{"formula": "CoPtGeSi", "sg": "P21", "xc": "PET-OMat-S (machine-learned potential)", "modulus of rigidity (Hill average) [GPa]": 47.78, "Hill-averaged Young's modulus [GPa]": 130.1, "VRH Poisson's ratio": 0.361, "aggregate compressional wave velocity V_P [km s⁻¹]": 4.541, "shear sound speed (polycrystalline) [km s⁻¹]": 2.116, "Debye temperature from elastic wave velocities [K]": 295.7}
{"formula": "Al3BP4", "sg": "No. 215", "xc": "revPBE+D3", "modulus of rigidity (Hill average) [GPa]": 60.30, "Hill-averaged Young's modulus [GPa]": 150.5, "enthalpy of mixing ΔH_mix from the F-43m end members BP and AlP [meV per atom]": 155.2, "VRH Poisson's ratio": 0.248, "Vickers hardness H_V from an empirical formula [GPa]": 9.105, "aggregate compressional wave velocity V_P [km s⁻¹]": 8.532}